Simulation summary

formula & space group & system & functional & remark & energy difference E − EFM (reference initialized as FM) [meV per V atom] \\
\hline
vanadium diselenide (VSe2) & P-3m1 & (0001)-layered antiferromagnetic order & AM05+SOC & doubtful: it includes the strain energy of another functional's geometry & -1.02 \\